1. TmCu₃I₆ (thulium copper iodide) in P3̄1m, (21̄1̄1) face: r²SCAN surface formation energy 0.16 J/m²
2. BaCuN (barium copper nitride) in C2/c, (111̄) face: r2SCAN+rVV10 surface formation energy 0.97 J/m²
3. Ni3Al3Si4 in Im-3m: r²SCAN volume 13.3 Å^3/atom
4. Cd₃Mg₂TeSe₄ in I4̄m2: r2SCAN+rVV10 incompressibility 50 GPa
5. PtTi₄O₁₀ (platinum titanium oxide) in I4₁/a: r2SCAN+U volume 11.6 Å^3/atom
6. Ti-Sn compound Ti₂Sn in P6₃/mmc: r²SCAN elastic shear modulus 67 GPa, modulus of elasticity 170 GPa
7. Ti₅N₂ (titanium nitride) in C2/c, (100) face: r²SCAN surface formation energy 2.35 J/m²
8. Sc9Tl2B16 in P-6m2: r²SCAN E_form -0.80 eV/atom
9. SiAs₂Te₄ in P4₂/m: HSE06 calculated direct band gap 1.50 eV, calculated band gap with SOC 1.33 eV
10. V6MoSe11S3 in R3: r2SCAN+D4 D_calc 5.38 g/cm3, energy above the lowest-energy combination of other phases 37 meV atom⁻¹
11. HfSe (hafnium selenide) in P6̄m2: r²SCAN E_form -1.33 eV/atom
12. Li6Ag4Cd2In7AsSe4S16 in I-4: r2SCAN+rVV10 E_form -0.78 eV/atom
13. orthorhombic perovskite gadolinium orthogallate(100), slab: large: r²SCAN E_ads of OH (this calculation's functional) 0.93 eV
14. LaBiO₃ (lanthanum bismuth oxide) in C2/m: r²SCAN magnetization M 0.00 μB/atom
15. SrAl2S4 in Cccm: r²SCAN volume 28.4 Å^3/atom
16. Ti-V-Tc compound TiV₂Tc₂ in I4/mmm, (215) face: r²SCAN work function φ 3.96 eV
17. LaRhPdP (lanthanum rhodium palladium phosphide) in Cmcm: PBEsol E_form -1.11 eV/atom
18. Cu3Ge2Nb2O12 in P-1: r2SCAN+U D_calc 5.22 g/cm3, energy above the lowest-energy combination of other phases 53 meV atom⁻¹
19. Zr₃Sr₂Ba₂O₈Se₂ in I4/mmm: the study of doping limits (r2SCAN, against HSE06's band edges) p-type pinning level E_pin − E_VBM 0.13 eV, E_CBM − E_pin for n-type doping -0.01 eV
20. SiS₂O₈ in Pnnm: derived from a search for surface states (r2SCAN) (remark: may differ on a face or cut of like energy; a learned potential puts a cut that couldn't be used 0.13 J/m² lower) semi-local surface gap normalised to the bulk value, E_g,surf/E_g,bulk 77 %
21. ZrGa₂LaCa₂Si₂BO₁₄ in C2: HSE06 magnetization M 0.00 μB/atom
22. NiAs-type magnesium sulfide in P6₃/mmc: HSEsol E_form -1.60 eV/atom; vs measured: MgS (Fm-3m): formation enthalpy -84.39 kcal/mol, or -1.83 eV/atom (298 K)
23. SrAu₂F₈ (strontium gold fluoride) in I4̄: r2SCAN+rVV10 elastic shear modulus 10 GPa, modulus of elasticity 27 GPa
24. CaRhO₃ (calcium rhodium oxide) in C2/m: r²SCAN (remark: the magnetic order is undecided) largest atomic magnetic moment 0.47 μ_B, μ_0M 0.17 T, magnitude of the spin polarization at the Fermi level 100 %, E(lowest non-FM order) − E(FM) 0.0 meV per magnetic atom